Be2F3I (Cm), +1.5% uniaxial strain along [010], other dimensions held by PET-OMAD-S+D3(BJ) (machine-learned potential) -> energy relative to the unstrained cell 1.326 meV/atom, uniaxial stress, positive in tension 1.525 GPa
rhombohedral Ta$_{2}$VFe$_{3}$ (R$\bar{3}$m, No. 166), (0001)-plane biaxial strain: +4.5% by SevenNet-0 (machine-learned potential) -> energy relative to the unstrained cell 39.74 meV/atom, mean in-plane stress, positive in tension 9.783 GPa
orthorhombic Cs$_{3}$AuGe$_{4}$ (Pmmn, No. 59), (001)-plane biaxial strain: +1.2% by DFT (PBEsol) -> energy relative to the unstrained cell 0.838 meV/atom, mean in-plane stress, positive in tension 0.395 GPa
rhombohedral Ba$_{3}$ZnSe$_{4}$ (R$\bar{3}$c, No. 167), uniaxial strain ∥ [0001]: +0.8% by SevenNet-0+D3(BJ) (machine-learned potential) -> energy relative to the unstrained cell 0.309 meV/atom, uniaxial stress, positive in tension 0.375 GPa
triclinic La$_{2}$AgAuO$_{4}$ (P$\bar{1}$, No. 2), uniaxial strain ∥ [010]: +1% by DFT (PBEsol) -> energy relative to the unstrained cell 0.435 meV/atom, uniaxial stress, positive in tension 0.835 GPa
antiperovskite Ti$_{3}$InN, uniaxial strain ∥ [001]: -1.6% by WC -> energy relative to the unstrained cell 0.168 meV/atom, uniaxial stress, positive in tension -0.948 GPa
rhombohedral MgBe$_{4}$SSe$_{4}$ (R3m, No. 160), (10$\bar{1}$0)-plane biaxial strain: +3% by PET-OMAD-S (machine-learned potential) -> energy relative to the unstrained cell 14.34 meV/atom, mean in-plane stress, positive in tension 4.122 GPa
orthorhombic mercury dichloride (HgCl$_{2}$) (Pnma, No. 62), (100)-plane biaxial strain: +4.5% by r2SCAN+D3(BJ) -> energy relative to the unstrained cell 7.395 meV/atom, mean in-plane stress, positive in tension 0.993 GPa
tetragonal GaAl$_{4}$As$_{2}$Sb$_{3}$ (I$\bar{4}$m2, No. 119), (001)-plane biaxial strain: -0.5% by PET-OMat-S+D3(BJ) (machine-learned potential) -> energy relative to the unstrained cell 0.369 meV/atom, mean in-plane stress, positive in tension -0.448 GPa
Nb3Au2 (I4/mmm), -0.5% biaxial strain in the (001) plane by PET-OMAD-S (machine-learned potential) -> energy relative to the unstrained cell 0.728 meV/atom, mean in-plane stress, positive in tension -1.366 GPa
monoclinic Pt$_{3}$Ag$_{7}$ (C2/m, No. 12), +1.5% biaxial (001) strain at constant perpendicular cell length by PET-OMAD-S (machine-learned potential) -> energy relative to the unstrained cell 6.786 meV/atom, mean in-plane stress, positive in tension 4.329 GPa
monoclinic yttrium pentaphosphide (YP$_{5}$) (P2$_{1}$/m, No. 11), under uniaxial strain of +3% in the [100] direction, other dimensions fixed by r2SCAN meta-GGA -> energy relative to the unstrained cell 6.113 meV/atom, uniaxial stress, positive in tension 3.207 GPa
monoclinic Ag$_{8}$In$_{3}$ (C2/m, No. 12), shear strain of +3.6% between the [100] and [010] directions by MACE-MPA-0 (machine-learned potential) -> energy relative to the unstrained cell 2.297 meV/atom, shear stress 1.071 GPa
monoclinic La$_{2}$YScO$_{6}$ (P2$_{1}$/c, No. 14), (001)-plane biaxial strain: -0.8% by r2SCAN meta-GGA -> energy relative to the unstrained cell 1.758 meV/atom, mean in-plane stress, positive in tension -2.245 GPa
trigonal Hf$_{2}$Pt$_{2}$S$_{3}$Se$_{5}$ (P3m1, No. 156), uniaxial strain ∥ [1$\bar{1}$00]: +1% by r2SCAN+D3(BJ) -> energy relative to the unstrained cell 0.902 meV/atom, uniaxial stress, positive in tension 1.350 GPa
Ruddlesden-Popper Sr2SnO4 (I4/mmm), -2% uniaxial strain along [110] by PET-OMAD-S (machine-learned potential) -> energy relative to the unstrained cell 2.751 meV/atom, uniaxial stress, positive in tension -3.006 GPa